Computed values

Task: estimate the r2SCAN+rVV10 result for the ligand transfer F* + SiCl(CH3)3 → Cl* + SiF(CH3)3, which hands Cl to a top Ga atom (originally bonded to 3 F and 2 O) on (010) surface of fluorinated β-Ga2O3, 11.6 F atoms/nm² (1.37 nm² cell) (remark: the surface is metastable, as it has a lower form).
Answer: Bader charge on the reacting Ga atom in the transition state 1.98 e, Bader charge on the reacting F atom in the transition state -0.81 e, Bader charge on the reacting Si atom in the transition state 2.90 e and Bader charge on the reacting Cl atom in the transition state -0.55 e

Task: estimate the r2SCAN+rVV10 result for the reaction Sb(CH3)3(g) → Sb(CH3)2* + CH3* (dissociative adsorption; Sb(CH3)2 goes to the P atom and CH3 to the Ga atom) at the two atoms of one dimer (bare Ga and bare P) on clean mixed-dimer GaP(001)-2×4 (2.36 nm² cell) (remark: charges from the smooth valence density).
Answer: net Bader charge of the reacting Ga at the TS 0.27 e, net Bader charge of the reacting P at the TS -0.77 e, net Bader charge of the reacting Sb at the TS 1.07 e and net Bader charge of the reacting C at the TS -0.37 e